Calculated properties

| Compound | Symmetry | Method | Total magnetic moment per atom [Bohr magnetons per atom] |
|---|---|---|---|
| IrLa2Cl2 | #164 | DFT (r2SCAN) | 0.00 |